trigonal CdMg₂O₃ [P3̄m1], biaxial ε∥ = -0.8%, (101̄0) plane / DFT-LDA / volume: 10 Å^3/atom
monoclinic Al₄NP₂As [Pm] / DFT (PBEsol) / volume: 18 Å^3/atom
Nb4Cu [C2/m] / r2SCAN meta-GGA / volume: 17 Å^3/atom
tetragonal AgRuSr₂N [P4/mmm] / mBEEF / volume: 23 Å^3/atom
monoclinic Sn₂Cu₂Sr [C2/m] / HSE06 hybrid DFT / volume: 23 Å^3/atom
hexagonal Ga₂PtRhTi₂ [P6̄m2] / DFT-LDA / volume: 14 Å^3/atom
stannite Cu2ZnGeS4 [I-42m] / DFT-LDA / volume: 18 Å^3/atom
tetragonal Cu₃YGe [P4mm] / r2SCAN meta-GGA / volume: 16 Å^3/atom
rhombohedral ErRbTe₂ [R3̄m] / DFT (PBEsol) / volume: 36 Å^3/atom
HfZr2SiO8 [I-42m], at 10 GPa / r2SCAN meta-GGA / volume: 10 Å^3/atom
rhombohedral Ga₅PAs₃Sb [R3m] / r2SCAN meta-GGA / volume: 23 Å^3/atom
orthorhombic Al₂NP [Pmc2₁], -1.5% strain applied along the [010] axis / r2SCAN meta-GGA / volume: 15 Å^3/atom
trigonal PdRh₂Mg₆ [P3̄m1] / r²SCAN+SOC / volume: 17 Å^3/atom
cubic ZnCuNiMg [F4̄3m], at 2.5 GPa / r2SCAN meta-GGA / volume: 13 Å^3/atom
Ca3Zn [Pm-3m] / DFT (PBEsol) / volume: 31 Å^3/atom
BaNi2P4 [I4/mmm] / BEEF-vdW / volume: 18 Å^3/atom